Calculated properties

elpasolite Cs2NaInCl6 was studied in r2SCAN, where its Poisson's ratio (Hill average) equals 0.257, its longitudinal speed of sound in a polycrystal equals 3.460 km/s, its transverse speed of sound in a polycrystal equals 1.980 km/s and its elastic Debye temperature equals 212.1 K.